- (2×1) phase of H-covered Ge(001), reaction SiCl2(g) + H* → SiHCl2* (insertion in a surface bond) at a surface Ge atom, surface cell area 2.56 nm²: r²SCAN+rVV10 length of the new Si-Ge bond in the product 2.38 Å, length of the new Si-H bond in the product 1.48 Å
- otherwise H-saturated Si(001)(2×1), reaction SiHCl3(g) → SiHCl2* + Cl* (dissociative adsorption) at the two atoms of one dimer (bare Ge and bare Ge), surface cell area 2.36 nm²: r²SCAN+rVV10 length of the new Si-Ge bond in the product 2.37 Å, length of the new Cl-Ge bond in the product 2.19 Å
- otherwise H-covered Si0.75Ge0.25(001)-2×1, strained to the lattice of Si (−1.0%), reaction Si2H6(g) → SiH3* + SiH3* (dissociative adsorption) at the two atoms of one dimer (bare Ge and bare Ge), 2.36 nm² cell: r²SCAN+rVV10 (remark: one random arrangement of the alloy) length of the new Si-Ge bond in the product (shorter of two) 2.37 Å, length of the new Si-Ge bond in the product (longer of two) 2.37 Å
- clean Ge(001)-(2×1), reaction SiH4(g) → SiH3* + H* (dissociative adsorption; SiH3 goes to the Ge atom and H to the Ga atom) at the two atoms of one dimer (bare Ge and bare Ga), surface cell area 2.56 nm²: r²SCAN+rVV10 length of the new Si-Ge bond in the product 2.37 Å, length of the new H-Ga bond in the product 1.55 Å